{"formula": "LiCuAl5", "sg": "P4/mmm", "xc": "r2SCAN", "shear elastic modulus [GPa]": 39, "elastic modulus (E) [GPa]": 100}
{"formula": "NaMgBO3", "sg": "P213", "xc": "r2SCAN", "formation energy from the elements [eV per atom]": -2.61}
{"formula": "AlTcZr2", "sg": "P4/mmm", "xc": "phonons alone in r²SCAN, at 300 K", "r2SCAN electron mean free path at 300 K [nm]": 12.3}
{"formula": "IrPd2Te6", "sg": "P-31m", "xc": "r²SCAN+rVV10", "solar absorptance α_s (flat surface) [%]": 37, "middle principal plasma frequency normalised by the highest": 1, "spectrally averaged (400–700 nm) volume-normalised absorption of a small nanosphere in water [μm² per μm³]": 15.6}